Computed values

According to HSE06, antifluorite dimagnesium carbide(111) surface (15.7 Å thick layer) has a surface energy γ of 0.95 J/m².

At the r2SCAN+SOC level, InGaBP3(010) surface (Cm) (3.7 Å thick layer) (remark: doubtful: it includes the strain energy of another functional's geometry) shows a surface energy γ of 0.57 J/m².

At the LDA level, the (101) surface of TiRu5Si4 (P4/mmm) (11.5 Å film) (remark: doubtful: it includes the strain energy of another functional's geometry) shows a surface energy γ of 3.14 J/m².

At the HSE06 level, Sc2Zr3N4(10-10) surface (P-3m1) (8.3 Å thick layer) (remark: doubtful: it includes the strain energy of another functional's geometry) shows a surface energy γ of 2.57 J/m².

At the MACE-MPA-0 (machine-learned potential) level, the (101) surface of Zn2SiO4 (I-42m) (4.0 Å film) shows a surface energy γ of 0.65 J/m².

At the r²SCAN level, SrGa6(101) surface (P4/nbm) (9.5 Å thick layer) (remark: doubtful: the cells may differ in a second way, such as a distortion that only some of them made, so their differences needn't come from the stated change) shows a surface energy γ of 0.91 J/m².

According to EAM (force field), Ag4Al3(101) surface (I4/mmm) (8.5 Å thick layer) has a surface energy γ of 1.10 J/m².

At the PBEsol level, CrRhAs(10-10) surface (P-62m) (22.1 Å thick layer) (remark: not the ground state) shows a surface energy γ of 1.61 J/m².

According to r²SCAN, Ga2NP(110) surface (Pmc21) (9.1 Å thick layer) has a surface energy γ of 0.76 J/m².

According to PBEsol, Ca2LaBiO6(11-20) surface (R-3) (9.0 Å thick layer) has a surface energy γ of 0.93 J/m².

At the MACE-MPA-0 (machine-learned potential) level, HfTiMoCo(110) surface (F-43m) (8.8 Å thick layer) shows a surface energy γ of 2.10 J/m².

According to HSE06, NiZrGeAs(100) surface (P4/nmm) (7.4 Å thick layer) (remark: doubtful: it includes the strain energy of another functional's geometry) has a surface energy γ of 1.70 J/m².

At the r²SCAN level, Ir3PtGa4(110) surface (P4/mmm) (10.3 Å thick layer) shows a surface energy γ of 1.53 J/m².

At the rev-vdW-DF2 level, AgAs2(001) surface (P21/c) (15.4 Å thick layer) (remark: doubtful: it includes the strain energy of another functional's geometry) shows a surface energy γ of 0.90 J/m².

At the PBEsol level, Ru4IrNiAl4(110) surface (P4mm) (4.1 Å thick layer) shows a surface energy γ of 2.54 J/m².

According to PET-OMat-S (machine-learned potential), VRh3(0001) surface (P63/mmc) (12.8 Å thick layer) has a surface energy γ of 2.11 J/m².

According to r²SCAN, the (100) surface of LaRhGa3 (I4mm) (4.3 Å film) has a surface energy γ of 1.23 J/m².

At the PET-MAD-S 1.6 (machine-learned potential) level, the (010) surface of Al2B3As3Sb2 (Imm2) (7.5 Å film) (remark: doubtful: the cells may differ in a second way, such as a distortion that only some of them made, so their differences needn't come from the stated change) shows a surface energy γ of 0.84 J/m².

At the r2SCAN+rVV10 level, the (101) surface of Nb4VMn5 (P4/mmm) (8.8 Å film) (remark: doubtful: it includes the strain energy of another functional's geometry) shows a surface energy γ of 3.71 J/m².

At the r2SCAN+rVV10 level, SrMg3SnN4(010) surface (Cm) (6.9 Å thick layer) (remark: doubtful: it includes the strain energy of another functional's geometry) shows a surface energy γ of 1.74 J/m².

At the SevenNet-0+D3(BJ) (machine-learned potential) level, LiBa2AgP2(11-20) surface (P-6m2) (4.4 Å thick layer) shows a surface energy γ of 0.75 J/m².

According to r²SCAN, BaIr2PdGa4(11-20) surface (R-3m) (6.4 Å thick layer) has a surface energy γ of 1.09 J/m².

According to mBEEF, Sr2In2O5(100) surface (C2/m) (4.8 Å thick layer) (remark: doubtful: it includes the strain energy of another functional's geometry) has a surface energy γ of 0.54 J/m².

At the r²SCAN level, AuSn4Sb(001) surface (C2/c) (8.8 Å thick layer) (remark: doubtful: it includes the strain energy of another functional's geometry) shows a surface energy γ of 0.41 J/m².

At the PBEsol level, the (11-20) surface of CsSnSbBr6 (P312) (7.4 Å film) shows a surface energy γ of 0.10 J/m².

According to PBEsol, the (001) surface of Ti2MoGe2Si4 (C222) (13.1 Å film) has a surface energy γ of 2.22 J/m².

According to optB88-vdW, gamma-TaNO(001) surface (12.8 Å thick layer) (remark: doubtful: it includes the strain energy of another functional's geometry) has a surface energy γ of 1.28 J/m².

At the HSE06 level, VCr3(010) surface (Cmcm) (8.0 Å thick layer) (remark: doubtful: it includes the strain energy of another functional's geometry) shows a surface energy γ of 3.60 J/m².

At the MACE-MPA-0 (machine-learned potential) level, the (001) surface of RbNaCdO2 (C2/c) (9.6 Å film) shows a surface energy γ of 0.47 J/m².

At the HSE06 level, MgSc2Ir(110) surface (Fm-3m) (4.7 Å thick layer) (remark: doubtful: it includes the strain energy of another functional's geometry) shows a surface energy γ of 1.25 J/m².

According to HISS, Nb4NiP(101) surface (P4/mcc) (7.7 Å thick layer) (remark: doubtful: it includes the strain energy of another functional's geometry) has a surface energy γ of 2.57 J/m².

At the HSEsol level, Mg3La4Y(110) surface (P4/mmm) (8.2 Å thick layer) (remark: doubtful: it includes the strain energy of another functional's geometry) shows a surface energy γ of 0.86 J/m².